Calculated properties

Task: estimate the PET-OMAD-S (machine-learned potential) result for a Pb-for-Mo substitution (PbMo) in rhombohedral Ti3Mo3Al2 (R32, No. 155) (1 out of 12).
Answer: substitution energy 1.22 eV